Simulation summary

1. interstitial hydrogen just below the palladium (111) surface, the most weakly bound atom of an adsorbed layer of 15.1 H atoms/nm² (9 per cell), with the others left on the surface, most stable site up to 2.15 Å deep: rev-vdW-DF2 vibrational frequency of H in the fixed host (lowest of three modes) 423 cm⁻¹, vibrational frequency of H in the fixed host (middle of three modes) 459 cm⁻¹, vibrational frequency of H in the fixed host (highest of three modes) 467 cm⁻¹
2. H_i in the subsurface of the TiN(100) face, 1.4 H atoms/nm², most stable site up to 2.15 Å deep: rev-vdW-DF2 vibrational frequency of H in the fixed host (lowest of three modes) 866 cm⁻¹, vibrational frequency of H in the fixed host (middle of three modes) 1255 cm⁻¹, vibrational frequency of H in the fixed host (highest of three modes) 2681 cm⁻¹
3. the transition state for diffusion of H into the Si-terminated hexagonal MoSi2(10-11) surface, 1.4 H atoms/nm², between its most stable site up to 2.15 Å deep and that 2.15 to 4.3 Å deep: rev-vdW-DF2 vibrational frequency of H in the fixed host (lower of two modes across the path) 1180 cm⁻¹, vibrational frequency of H in the fixed host (higher of two modes across the path) 1663 cm⁻¹